First-principles data

At the LAK on r²SCAN geometries level, an O atom (bonded to 2 In and 2 Zn; 3.27 Å from the defect) at an O vacancy holding two H (charge +2; as one H on metal and a hydroxyl; the missing O was bonded to 1 In and 2 Zn; nearest metals Zn at 1.9 Å, In at 2.2 Å, Zn at 2.4 Å, In at 3.1 Å and Zn at 3.6 Å) in amorphous In-Ga-Zn oxide (In:Ga:Zn = 2:1:3) (remark: such values missed their lab check; a learned potential made the glass) shows a ¹⁷O NMR quadrupolar coupling parameter C_Q of 2.13 MHz. According to HSE06 on r²SCAN geometries, a Ga atom (bonded to 4 O; 3.52 Å from the defect) at an O vacancy holding two H (charge 0; as two H on metals; the missing O was bonded to 1 Ga and 3 Zn; nearest metals Zn at 2.0 Å, Zn at 2.1 Å, Ga at 2.6 Å, Zn at 2.8 Å and Zn at 3.3 Å) in amorphous phase of In-Ga-Zn-O with 1:3:6 cation stoichiometry (remark: such values missed their lab check; a learned potential made the glass) has a ⁷¹Ga C_Q of -14.2 MHz. According to B2GP-PLYP-D3(BJ)//ωB97X-D3(BJ), gaseous MoOF4 (name: tetrafluorooxomolybdenum) (remark: not checked against measurements) has a first vertical ionization energy of 14.68 eV, an IE_ad of 13.16 eV, an electron affinity at the fixed neutral geometry of 2.65 eV, an EA (adiabatic) of 3.27 eV and an anion vertical electron detachment energy (VEDE) of 3.63 eV. According to r²SCAN+rVV10, the band of the O-H stretch of hydrogen-bonded OH bonded to Si (the lower in wavenumber of 2 such; one mode per cell) at the reacting site before the step O-H* + SiMe3(NMe2) → O-SiMe2(NMe2)* + CH4 on a-SiO2 (4.1 OH/nm²) (1.5 nm² cell) (remark: such values missed their lab check in r2SCAN+rVV10; one small patch, and a learned potential made the glass; rough for a hydrogen-bonded group) has a Morse-estimated fundamental ν01 of 3197 cm⁻¹. According to LDA on r²SCAN+rVV10 geometries, a ferroelectric o-phase (Pca21) Hf0.5Zr0.5O2 (111) layer between two grounded Ru (0001) contacts (6 cation planes thick, ordered alloy, hcp Ru strained to fit the film, abrupt single-domain model, polarization counted from cubic fluorite, with 1/2 O removed and 1/2 N added for each outermost cation at its top interface, polarized toward the top interface) (remark: not checked against measurements) has an Ez in the film (+z along the out-of-plane polarization) of -0.8 MV/cm. According to scalar-relativistic r²SCAN, an isolated pair of neutral V and Ge atoms (lowest electronic state found, the interaction energy over the bare nuclei's repulsion) (remark: not checked against measurements) has a screening function at an interatomic distance of 0.6 Å of 0.0378, a screening function at an interatomic distance of 0.7 Å of 0.0262 and a screening function at an interatomic distance of 0.8 Å of 0.0188. According to ωB97M(2)//PBE0-D3(BJ), the gas-phase reaction WF5(NH2) → WF5 + NH2 (remark: not checked against measurements) has a BDE_298 of 336.6 kJ/mol. According to r2SCAN meta-GGA, bcc W(110) with an ordered adlayer of one O atom per primitive surface cell (primitive surface cell) (remark: not checked against measurements; the layer's order was imposed; the layer has no moiré or disorder to scatter from) has a probability of electron reflection into another band of 0.06. According to HSE06 hybrid DFT, the complex formed by a Cl dopant on a C site and interstitial H in 4H-SiC (space group P63mc) (4H polytype, charge -1, spin 1/2, on the hexagonal site of C, about C1 symmetry, nucleus: Si with 4 C at 1.88 to 1.89 Å, 2.65 Å from the atom with the most spin) (remark: the isotropic part lacks core polarization) has an eigenvalue of A(²⁹Si) closest to zero of -30.4 MHz, an intermediate-magnitude principal value of the ²⁹Si hyperfine tensor of -30.5 MHz and a ²⁹Si HF tensor principal value Aii (largest in magnitude) of -34.0 MHz. According to transition-state theory on r²SCAN+rVV10, the reaction Mg-O + H2O → Mg-OH + H-O of one molecule with one Mg-O bond in non-crystalline CaMgSi2O6 (at one 1.91 Å bond picked as typical, with the attacked Mg bonded to 4 O, and the leaving O to 1 Si, 1 Mg and 1 Ca at angles of 98° and 142° to the bond) (remark: not checked against measurements; a learned potential made the glass; other bonds change too; the search is unsure in glasses with a metal; includes the molecule's move from another atom, where it may react more easily; the attacked bond doesn't fully break; no tunnelling or back reaction) has a log₁₀ of the elementary-step rate constant in s⁻¹ once the molecule has reached the bond, at 400 °C of 5.1 and a log₁₀ of the elementary-step rate constant in s⁻¹ once the molecule has reached the bond, at 900 °C of 8.8. According to r2SCAN meta-GGA, an O atom (bonded to 2 In, 1 Ga and 1 Zn; 3.57 Å from the defect) at an O vacancy holding one H (charge -1; as H on metal; the missing O was bonded to 3 In; nearest metals In at 1.9 Å, In at 1.9 Å, In at 2.0 Å, Zn at 2.9 Å and Ga at 3.5 Å) in melt-quenched amorphous InGaZnO4 (quench rate 3 K/ps) (remark: such values missed their lab check; a learned potential made the glass; metals trap two of the electrons, and in HSE06 such forms are almost never as stable as charge +1; includes a lasting rearrangement of the glass) has a ¹⁷O NMR quadrupolar coupling parameter C_Q of -2.55 MHz and an EFG tensor asymmetry of 0.33. According to transition-state theory on optB88-vdW//r²SCAN+rVV10, pentakis(dimethylamido)tantalum adsorbed on a full inhibitor layer of butanethiol (bound by BuSH → C4H9S* + ½ H2; 6.1 per nm²), less one molecule per cell, on pristine Cu(111) (1.48 nm² cell) (remark: not checked against measurements; with estimated vibrations) has a log10(k_des/s⁻¹) for molecular desorption at 150 °C of 11.4 and a log10(k_des/s⁻¹) for molecular desorption at 250 °C of 13.0. According to rev-vdW-DF2, the reaction CHCCHCCHCO* → CHCCHCCH* + CO* on Ru(0001) has a breaking C–C bond length in the transition state of 1.59 Å, an absolute value of the transition-state imaginary frequency, frozen slab of 110 cm⁻¹, a net atomic Bader charges summed over the adsorbate in the transition state of -1.06 e and a ZPE correction to Ea,fwd of -0.05 eV. At the r²SCAN-D4//ωB97X-D3(BJ) level, the gas-phase dissociative ionization e⁻ + In(vinyl)3 → In(vinyl)2⁺ + C2H3 + 2 e⁻ (remark: not checked against measurements) shows a reaction threshold energy from thermochemistry at 0 K of 8.78 eV. According to transition-state theory on optB88-vdW//r²SCAN+rVV10, the reaction N-[C3H7Cl2Si]* + HfCp(NMe2)3 → N-Hf(C5H5)(NMe2)2* + [C3H7Cl2Si]NMe2 (HfCp(NMe2)3 = (cyclopentadienyl)tris(dimethylamido)hafnium) at a full inhibitor layer of trichloro(propyl)silane (bound by Si(nPr)Cl3 + H* → SiC3H7Cl2* + HCl; 2.6 per nm²), less one molecule per cell, on amorphous Si3N4 with 4.3 NH2 and 4.3 NH per nm² (1.16 nm² cell, gas at 10 Pa) (remark: not checked against measurements; from a constrained structure, not a true saddle; its edge-sharing tetrahedra may be unusually reactive; one patch of a glass that a learned potential made; the final products' energy is unknown; the slab has a lower form; with estimated vibrations) has a log10 of the net turnover frequency in s⁻¹ at 150 °C, neglecting competing reactions of -42.0, a log10 of the net turnover frequency in s⁻¹ at 250 °C, neglecting competing reactions of -35.3 and a log10 of the net turnover frequency in s⁻¹ at 350 °C, neglecting competing reactions of -30.7. According to dielectric-dependent range-separated hybrid r²SCAN, substitutional Rh on the Mo site in freestanding 2H-MoS2 monolayer has a ground-state charge for electron chemical potential at midgap of 0.00 e, a maximum stable charge state of 2 e and a lowest thermodynamically stable charge state of -1 e. According to r2SCAN meta-GGA, an Rb atom inserted into amorphous SiO2 (Fermi level at mid-gap) (remark: not checked against measurements; a learned potential made the glass) has an equilibrium charge state of 1 e. According to ωB97M-V//ωB97X-D3(BJ), the gas-phase dissociation ZrCl3(NEtMe)⁺ → ZrCl2(NEtMe)⁺ (rearranged) + Cl (remark: not checked against measurements) has a ΔE of dissociation at 0 K of 3.17 eV. According to r²SCAN+rVV10, cerium-doped Hf0.25Zr0.75O2 in the polar Pca2_1 phase, Ce on 3.12% of cation sites (stress-free, one quasi-random Zr24Hf7CeO64 cell, uniform polarization reversal through the tetragonal structure) has a mean anion–cation relative displacement of 0.568 Å and a Z* of an anion averaged over its travel of -1.96 e. At the HSE06 hybrid DFT level, a missing Al atom in θ-Al2O3 (space group C2/m) (charge -1, spin 1, on the Al site with 4 O at a mean 1.77 Å, about C2h symmetry, nucleus: Al with 4 O at 1.75 to 1.80 Å, 3.12 Å from the atom with the most spin, mean of 4 alike) (remark: the isotropic part lacks core polarization) shows a smallest-magnitude principal value of the ²⁷Al hyperfine tensor of 0.03 MHz, a principal ²⁷Al hyperfine coupling of second-largest magnitude of -0.81 MHz and a largest-magnitude principal component of A(²⁷Al) of -0.85 MHz. According to ωB97X-D3(BJ), the transition state for the gas-phase addition reaction MoO2Cl2 + N2H4 → MoO(NH2NH)(OH)Cl2 (singlet path) has a length of the breaking H–N bond of 1.32 Å, a MBO of the breaking H–N bond of 0.37, an interatomic distance R(Mo-N) of the incipient bond of 2.15 Å, a Mayer bond order of the incipient Mo···N bond of 0.98, an interatomic distance R(H-O) of the incipient bond of 1.17 Å and a Mayer bond order of the incipient H···O bond of 0.54. At the RPBE//rev-vdW-DF2 level, the reaction Ru(CH3C(O)CC(CH3)O)(acac)2* → Ru(acac)2* + CH3C(O)CC(CH3)O* on Al-terminated RuAl(100) (acac: acetylacetonate) (remark: close to its periodic image, so may depend on the cell's size) shows an Ea from the adsorbed reactant of 0.34 eV. At the HSE06 hybrid DFT level, a Mo dopant on an Al site in B3 AlP (charge +1, 2 unpaired electrons) shows an isotropic on-site force constant of Mo of 15.9 eV/Å². At the HSE06-D3(BJ) on r²SCAN+rVV10 geometries level, a bilayer of H-WSTe (Te-W-S from the bottom) on MoSe2 in AbA AcA stacking (sites lettered from the bottom, anions in capitals, strained to a common lattice) (remark: not checked against measurements) shows a Δφ (electrostatic potential in vacuum, above minus below) of -1451.8 mV. At the LAK on r²SCAN geometries level, an O atom (bonded to 3 In; to 4 In without the defect; 2.97 Å from the defect) at an O vacancy holding one H (charge +1; as H on metal; the missing O was bonded to 3 In; nearest metals In at 1.6 Å, In at 2.2 Å, In at 2.4 Å, In at 3.1 Å and In at 3.8 Å) in amorphous In2O3 (remark: such values missed their lab check; a learned potential made the glass; includes a lasting rearrangement of the glass) shows a ¹⁷O NMR quadrupolar coupling parameter C_Q of 3.39 MHz. According to r2SCAN meta-GGA, a regular Si-N bond near the interface of nitrided SiO2 on Si(001) (1.5 Å into the amorphous SiO2 from interface 1, total charge 0, reaction: Si-N + H2 → Si-H + H-N) (remark: one path at one site in one model; may include a change elsewhere in the stack; the reactants have a lower arrangement; not checked against measurements) has an IS energy referenced to the separated reactants, neutral site and gas-phase H2 of 0.40 eV. According to r2SCAN meta-GGA, P42/nmc-phase ZrO2 whose cation sites are 3.12% Ga and whose anion sites are 1.56% F (stress-free, one quasi-random Zr31GaO63F cell) (remark: not checked against measurements) has an average high-frequency dielectric constant ε∞ of 5.00. At the optB88-vdW//rev-vdW-DF2 level, CH3 adsorbed on Sc/Si-terminated ScSi(010) (axes c < a < b) (remark: the same calculation in rev-vdW-DF2 missed its lab check; the program warned about an electronic state) shows an adsorption energy (negative values indicate binding) of -2.34 eV and an E_form using CH4 gas and H2 gas as references of 0.08 eV. At the rev-vdW-DF2//r²SCAN+rVV10 level, aniline adsorbed on fluorinated rutile TiO2(110), with 5.2 terminal F and 5.2 bridging F per nm² (coverage 0.87 per nm², intact) (remark: not checked against measurements; the gap nearly closes, so it's sensitive to the cell and method; depends on the slab's thickness; the surface is metastable, as it has a lower form) shows an E_ads (negative for stable adsorption) of -1.07 eV. According to HSE06 (relaxed in HSE06) + transition-state theory with r²SCAN prefactors, oxygen vacancy in amorphous In–Ga–O (In:Ga = 1:1) (180-atom sample no. 5) (remark: a learned potential made the glass; not checked against measurements) has a base-10 logarithm of the defect diffusivity in cm²/s at 100 °C in the +2 charge state of -14.5, a base-10 logarithm of the defect diffusivity in cm²/s at 200 °C in the +2 charge state of -11.9, a base-10 logarithm of the defect diffusivity in cm²/s at 300 °C in the +2 charge state of -10.1 and a base-10 logarithm of the defect diffusivity in cm²/s at 400 °C in the +2 charge state of -8.9. According to r²SCAN+rVV10, BF3 adsorbed on Ir(111)-(2×2)-O with 0.25 ML O in fcc hollows (coverage 0.98 per nm², intact) (remark: a bond of the surface opens) has a shortest interfacial F-Ir bond, adsorbate F to substrate Ir of 2.13 Å, a shortest interfacial B-O bond, adsorbate B to substrate O of 1.50 Å and a largest Δr(B–F) upon adsorption of 0.213 Å. At the LAK on r²SCAN geometries level, a Ga atom (with a share of the trapped electrons; neighbours O at 1.88, 1.90 and 1.95 Å; nearest metal Ga at 2.40 Å; 2.98 Å from the defect) at an O vacancy holding one H (charge -1; as H on metal; the missing O was bonded to 3 Ga; nearest metals Ga at 1.9 Å, Ga at 1.9 Å, Ga at 2.3 Å, Zn at 3.2 Å and Ga at 3.3 Å) in a-GaZnO (Ga:Zn = 2:1) (remark: such values missed their lab check; a learned potential made the glass; metals trap two of the electrons, and in HSE06 such forms are almost never as stable as charge +1) shows a ⁷¹Ga C_Q of 22.3 MHz and an EFG tensor asymmetry of 0.48.